Simulation summary

r2SCAN gives Tc3P [I-42m] a magnetic moment of 0.0 μB/atom.
r²SCAN+rVV10 gives RbAuBr2 [R-3m] a shear modulus of 7 GPa and a Young's modulus of 18 GPa.